First-principles data

According to PET-OMAD-S (machine-learned potential), Ti4C3Bi (R-3m) has a G_Hill of 81.97 GPa, a Young's modulus (Voigt–Reuss–Hill average) of 210.9 GPa, a c11 of 326.6 GPa, a c12 of 110.9 GPa, a c13 of 90.22 GPa and a c33 of 258.6 GPa.

At the PET-MAD-S 1.6 (machine-learned potential) level, zincblende CuCl (F-43m) shows a G_Hill of 9.91 GPa, a Young's modulus (Voigt–Reuss–Hill average) of 28.20 GPa, a c11 of 67.95 GPa, a c12 of 57.31 GPa, a c44 of 15.02 GPa and a νH of 0.423. In experiments on CuCl (F-43m), the shear modulus is 8.78 GPa (zincblende, Hill average from single-crystal stiffnesses, ultrasonic pulse), the Young's modulus is 24.8 GPa, the C11 is 45.5 GPa (cubic), the C12 is 36.3 GPa (sphalerite), the C44 is 15.7 GPa (cubic ZnS structure) and the Poisson's ratio is 0.396 (zincblende, Hill average from single-crystal stiffnesses, ultrasonic pulse).